Simulation summary

Pd2AgGa (space group P4/mmm), (110) surface, 4.1 Å film; HSE12s (remark: doubtful); DOS near EF (about ±0.2 eV): 0.443 states/eV per atom
SrMg2Au4Al(10-10) (space group R-3m), 5.2 Å thick film; HSEsol; DOS near EF (about ±0.2 eV): 0.329 states/eV per atom
Fe5Ge(11-20) (space group P-3m1), 6.0 Å thick film; PBEsol; DOS near EF (about ±0.2 eV): 0.936 states/eV per atom; degree of spin polarisation around EF: -25.06 %; max. atomic spin moment ms: 2.531 Bohr magnetons
Ti2VMoC4(11-20) (space group R3m), 7.5 Å thick film; PBEsol; DOS near EF (about ±0.2 eV): 0.426 states/eV per atom
Ta4NbC4(001) (space group I4/m), 6.7 Å thick film; LDA (remark: doubtful); DOS near EF (about ±0.2 eV): 0.372 states/eV per atom
Co2NiAg (space group P4mm); AM05; DOS near EF (about ±0.2 eV): 1.008 states/eV per atom; ⟨vF⟩: 2.931 10⁵ m/s; degree of spin polarisation around EF: -65.60 %; max. atomic spin moment ms: 1.599 Bohr magnetons
MnCuGa (space group P-6m2); PBEsol; DOS near EF (about ±0.2 eV): 0.486 states/eV per atom; ⟨vF⟩: 4.526 10⁵ m/s; degree of spin polarisation around EF: -22.56 %; Hill-averaged shear modulus GH: 71.86 GPa; modulus of elasticity (Hill average): 182.7 GPa; c11: 253.2 GPa
BaY3Ru, (001) thin film, ≈13-Å-thick layer with the outermost Ba substituted by La, indices in the ordered crystal's lattice basis; HSE06; DOS near EF (about ±0.2 eV): 0.650 states/eV per atom; degree of spin polarisation around EF: 31.71 %; max. atomic spin moment ms: 0.699 Bohr magnetons
Zr2AlSi2 (space group Immm); LDA; DOS near EF (about ±0.2 eV): 0.435 states/eV per atom
WMoIrAg, (001) thin film, ≈10-Å-thick layer with the outermost Mo substituted by Ta, indices in the ordered crystal's lattice basis; HSE06; DOS near EF (about ±0.2 eV): 0.442 states/eV per atom
YPtGa4(110) (space group Cmcm), 4.1 Å thick film; r²SCAN (remark: doubtful); DOS near EF (about ±0.2 eV): 0.460 states/eV per atom
Ti3VC3(001) (space group Cmcm), 4.3 Å thick film; HSE06; DOS near EF (about ±0.2 eV): 0.194 states/eV per atom